Calculated properties

At the r²SCAN level, Sn-doped InAs (F-43m, 6.25% of As sites substituted, 1.1×10²¹ cm⁻³) (regular array of uncharged dopant atoms, r2SCAN+rVV10-optimized cell of the undoped host, spin-orbit effects omitted) (remark: the same calculation in HSE06 missed its lab check; the mass is rough, as the band is strongly mixed) shows an optical effective mass of the holes of 0.484 m_e and a unscreened plasma energy of 1.78 eV.
According to TASK on r²SCAN geometries, beryllium-doped c-BN (F-43m) (Be on 1.56% of B sites, 1.3×10²¹ Be atoms per cm³) (periodically doped with neutral impurities, r2SCAN cell parameters from before doping, excluding SOC) (remark: the same calculation in HSE06 missed its lab check) has an optical effective mass of the holes of 0.727 m_e and a unscreened plasma energy of 1.59 eV.
At the HSE06 on r²SCAN geometries level, Zn-doped Si3Ge (P-4m2, 6.25% of Ge sites substituted, 7.5×10²⁰ cm⁻³) (ordered alloy supercell, periodic charge-neutral doping, pristine r2SCAN lattice constants, SOC not included) (remark: this method missed its lab check; the band is ill-defined at some k-points) shows an optical effective mass of the holes of 0.396 m_e and a unscreened plasma energy of 2.29 eV.